First-principles data

At the Stillinger-Weber (force field) level, a two-dimensional structure of Mo4Te3SSe4 shows an enthalpy of mixing from the two-dimensional end members MoSSe and MoTeSe of the same structure type of 15.01 meV atom⁻¹.